Calculated properties

- gaseous Co(allyl)(CO), name: (allyl)(carbonyl)cobalt: G0W0@ωB97X-D3(BJ)//ωB97X-D3(BJ) (remark: not checked against measurements) negative of the energy of occupied level 19 relative to vacuum, counted from the highest, degenerate levels grouped 18.5 eV, negative of the energy of occupied level 20 relative to vacuum, counted from the highest, degenerate levels grouped 19.1 eV, negative of the energy of occupied level 21 relative to vacuum, counted from the highest, degenerate levels grouped 21.5 eV, negative of the energy of occupied level 22 relative to vacuum, counted from the highest, degenerate levels grouped 25.1 eV, negative of the energy of occupied level 23 relative to vacuum, counted from the highest, degenerate levels grouped 35.0 eV
- gaseous AlCl(NHtBu), name: (tert-butylamido)chloroaluminium: G0W0@ωB97X-D3(BJ)//ωB97X-D3(BJ) (remark: not checked against measurements) negative of the energy of occupied level 19 relative to vacuum, counted from the highest, degenerate levels grouped 24.5 eV, negative of the energy of occupied level 20 relative to vacuum, counted from the highest, degenerate levels grouped 27.4 eV